First-principles data

hydroxylated wz-ZnO(0001) slab with a bridging OH surface density of 5.6 nm⁻², reaction Ru(tmm)(CO)3 → Ru(tmm)(CO)2* + CO (Ru(tmm)(CO)3 = tricarbonyl(trimethylenemethane)ruthenium) at a full inhibitor layer of (dimethylamino)trimethylsilane (bound by SiMe3(NMe2) + H* → SiC3H9* + C2H7N; 2.8 per nm²), less one molecule per cell,, in-plane cell area 1.44 nm², pressure of the gas 10 Pa
functional: transition-state theory on rev-vdW-DF2//r²SCAN+rVV10
remark: not checked against measurements; from a constrained structure, not a true saddle; the polar slab has an unscreened field; with estimated vibrations
log10 of the net turnover frequency in s⁻¹ at 150 °C, neglecting competing reactions: -15.4
log10 of the net turnover frequency in s⁻¹ at 250 °C, neglecting competing reactions: -12.7
log10 of the net turnover frequency in s⁻¹ at 350 °C, neglecting competing reactions: -10.8

bare TiN(100), reaction [C12H28NSi]* + Ru(EtCp)2 → EtCp* + [C12H28NSi]Ru(EtCp)* (Ru(EtCp)2 = bis(ethylcyclopentadienyl)ruthenium) at a full inhibitor layer of (dimethylamino)dimethyl(octyl)silane (bound by SiMe2(nOct)(NMe2) → SiC12H28N* + ½ H2; 1.1 per nm²), less one molecule per cell,, 1.78 nm² cell
functional: optB88-vdW//r²SCAN+rVV10
remark: not checked against measurements; from a constrained structure, not a true saddle; its electronic state is in doubt
transition-state energy relative to the separated reactants: 3.78 eV
ETS − EIS, with the adsorbed state as initial state (IS): 5.19 eV